DFT results

RPBE run on lone Al atom adsorbed on Cu(111) with both in-plane lattice constants expanded by 3% (remark: the same calculation in r2SCAN+rVV10 missed its lab check on metal adatoms) finished: E_ads (vs. isolated atom, negative = bound) = -2.599 eV
rev-vdW-DF2 run on single Pb adatom on monolayer h-BN (remark: the same calculation in r2SCAN+rVV10 missed its lab check on metal adatoms) finished: E_ads (vs. isolated atom, negative = bound) = -0.489 eV